Simulation summary

Compound & System & Functional & Remark & Result \\
\hline
dissociation of adsorbed AlHBr into adsorbed AlH and Br on W(110) & - & r2SCAN+rVV10//rev-vdW-DF2 & this method puts whole depositions too far uphill & reaction energy for separately adsorbed reactants and products -0.18 eV \\
the reaction CCCC* → 2 C2* on Si-terminated tetragonal MoSi2(112) & - & r2SCAN+rVV10//rev-vdW-DF2 & not checked against measurements & reaction energy for separately adsorbed reactants and products 1.02 eV \\
step from cyclo[C(C(C)(CH3))CHCHC(CH2)CHCH]* and O* (initial state) to cyclo[C(C(C)(CH3))CHCHC(CH)CHCH]* and OH* (final state) on the Ru(10-11) facet & - & optB88-vdW//rev-vdW-DF2 & not checked against measurements & reaction energy for separately adsorbed reactants and products 0.57 eV \\
dissociation of adsorbed HCHO into adsorbed CH2 and O on Ni(111) & - & RPBE//rev-vdW-DF2 & not checked against measurements & reaction energy for separately adsorbed reactants and products -0.39 eV \\
a-HfO2 with an areal fluorine density of 6.7×10¹⁴ cm⁻² & ligand transfer F* + NbCl5 → Cl* + NbFCl4, which hands Cl to a top Hf atom (originally bonded to 5 F and 1 O), 1.19 nm² cell & r2SCAN+rVV10 & not checked against measurements; one patch of a glass that a learned potential made; the ligand ends on another atom; the surface is metastable, as it has a lower form & reaction energy at infinite separation of both reactants and products -0.07 eV; desorption energy of the gaseous reaction product 0.80 eV \\
the reaction SiCl(CH3)3* → Si(CH3)3* + Cl* on Co(0001) & - & optB88-vdW//rev-vdW-DF2 & not checked against measurements & reaction energy for separately adsorbed reactants and products -0.69 eV \\
Si(100)-(2×1), with one H on each dimer atom & etch step H(g) → H (on its neighbour Ge), with the surface's Si-Ge parted (the first reaction of H• near the Si-Ge back bond of (*Ge)2(*GeH)SiH; Ge in place of three of the site's Si neighbours), 1.18 nm² cell & r2SCAN+rVV10 & not checked against measurements & energy of reaction, separated reactants to product -0.88 eV \\
the reaction cyclo[C(CH2CH3)(SiCl)CHCHCHCH]* → (EtCp)* + SiCl* on Ni/Si-terminated NiSi(010) (axes b < a < c) & - & r2SCAN+rVV10//rev-vdW-DF2 & not checked against measurements & reaction energy for separately adsorbed reactants and products -0.54 eV \\
a-SiO2 slab with 4.1 surface OH per nm² & reaction [C4H9O3P]H* + MoO2Cl2 → [C4H9O3P]MoO2Cl* + HCl at a full inhibitor layer of butylphosphonic acid (bound by BuPO3H2 + OH* → PC4H10O3* + H2O; 3.4 per nm²), 1.45 nm² cell & HSE06-D3(BJ)//r2SCAN+rVV10 & not checked against measurements; a chelated product may be lower; one patch of a glass that a learned potential made; the slab has a lower form & E(adsorbed products) − E(separated reactants) -0.46 eV; reaction energy including product desorption, relative to the separated reactants -0.39 eV \\
surface reaction Al(CH3CH(CH2)CH3)Br2(ads) → AlBr2(ads) + CH3CH(CH2)CH3(ads) on the Al termination of Al3Ti(110) & - & optB88-vdW//rev-vdW-DF2 & this method puts whole depositions too far uphill & reaction energy for separately adsorbed reactants and products 0.31 eV \\
surface reaction CHCC_ads → CCC_ads + H_ads on CoAl(110), Al/Co termination & - & r2SCAN+rVV10//rev-vdW-DF2 & not checked against measurements; the energy of spin polarization is rev-vdW-DF2's; the program warned about an electronic state; the slab's lower magnetic state isn't used & reaction energy for separately adsorbed reactants and products -0.19 eV \\
amorphous Si2N2O (1.7 NH2/nm², 3.4 OH/nm², 3.4 NH/nm²) & reaction N-H* + PH2(tBu) → N-PH(tBu)* + H2 (PH2(tBu) = (tert-butyl)phosphine), 1.18 nm² cell & HSE06-D3(BJ)//r2SCAN+rVV10 & not checked against measurements; its edge-sharing tetrahedra may be unusually reactive; one patch of a glass that a learned potential made; the gaseous product is hardly bound there; the slab has a lower form & E(adsorbed products) − E(separated reactants) -0.02 eV \\
bare TiN(100) surface & reaction HfCl4 → HfCl3* + Cl* at a full inhibitor layer of pyridine (bound by pyridine → C5H4N* + ½ H2; 4.5 per nm²), less one molecule per cell,, 1.78 nm² cell & r2SCAN+rVV10 & not checked against measurements; other bonds change too & E(adsorbed products) − E(separated reactants) -0.98 eV \\
the reaction CHNH2* → CHNH* + H* on Al/Sc-terminated Al3Sc(111) & - & RPBE//rev-vdW-DF2 & not checked against measurements & reaction energy for separately adsorbed reactants and products -0.09 eV \\
H-covered Si0.25Ge0.75(001)-2×1, strained to the lattice of Si (−3.0%) & reaction H* + H* → H2(g) (recombinative desorption) at the two atoms of one dimer (Si-H and Si-H), 2.36 nm² cell & RPBE//r2SCAN+rVV10 & not checked against measurements; one random arrangement of the alloy & energy change of reaction, final state = separated products 1.70 eV; ΔEr to the adsorbed product state, prior to desorption 1.72 eV; energy cost of desorbing the gaseous product from the surface -0.01 eV \\
amorphous Al2O3 with 7.2 OH per nm² & reaction OH* + PhCOOH → C7H5O2* + H2O (PhCOOH = benzoic acid), 1.11 nm² cell & ωB97M-V//r2SCAN+rVV10 & not checked against measurements; one patch of a glass that a learned potential made; the slab has a lower form & E(adsorbed products) − E(separated reactants) -1.21 eV \\
amorphous SiOCN (hydrogen content 11 at.%, cell composition Si40O40N18C10H14) & reaction Si-N + HF → Si-F + H-N of one molecule with one Si-N bond, at one 1.73 Å bond picked for a low transition state, with the attacked Si bonded to 2 O, 1 N and 1 C, and the leaving N to 3 Si at angles of 107° and 135° to the bond & r2SCAN+rVV10 & this method missed its lab check on reaction energies; the glass is a bond-switching model; the attacked bond doesn't fully break & E(product) − E(empty glass) − E(free molecule) -0.20 eV \\
a-Si3N4 surface bearing 4.3 NH2 groups and 4.3 NH groups per nm² & reaction N-H* + MoO2Cl2 → N-MoO2Cl* + HCl at a full inhibitor layer of benzoic acid (bound by PhCOOH + NH2* → C7H5O2* + NH3; 4.3 per nm²), 1.16 nm² cell & HSE06-D3(BJ)//r2SCAN+rVV10 & not checked against measurements; its edge-sharing tetrahedra may be unusually reactive; one patch of a glass that a learned potential made; the slab has a lower form & reaction energy including product desorption, relative to the separated reactants 1.44 eV \\
Ir(CH2CHCH)* → Ir* + CH2CHCH* on the Ir(211) surface & - & RPBE//rev-vdW-DF2 & this method puts whole depositions too far uphill & reaction energy for separately adsorbed reactants and products 0.09 eV \\
the reaction CH2* → CH* + H* on Si/Ti-terminated C54-TiSi2(131) (axes a < b < c) & - & rev-vdW-DF2 & not checked against measurements & reaction energy for separately adsorbed reactants and products 0.16 eV \\
the reaction SiBr4* → SiBr3* + Br* on Si-terminated TiSi(210) (axes b < c < a) & - & RPBE//rev-vdW-DF2 & not checked against measurements & reaction energy for separately adsorbed reactants and products -1.55 eV \\
amorphous InGaZnO4 with 6.9 OH per nm² & reaction MoO2Cl2 → MoO2Cl* + Cl* at a full inhibitor layer of (dimethylamino)trimethylsilane (bound by SiMe3(NMe2) + H* → SiC3H9* + C2H7N; 3.4 per nm²), less one molecule per cell,, 1.16 nm² cell & optB88-vdW//r2SCAN+rVV10 & not checked against measurements; one patch of a glass that a learned potential made; the slab has a lower form & E(adsorbed products) − E(separated reactants) -1.72 eV \\
reaction CO2* → CO* + O* on Si-terminated CoSi2(111) precovered with 3.6 CO per nm² & 1.12 nm² cell & RPBE//rev-vdW-DF2 & not checked against measurements & reaction energy for separately adsorbed reactants and products 0.36 eV \\
the reaction CH3Cl* → CH3* + Cl* on Si-terminated NiSi2(111) & - & RPBE//rev-vdW-DF2 & not checked against measurements & reaction energy for separately adsorbed reactants and products -1.97 eV \\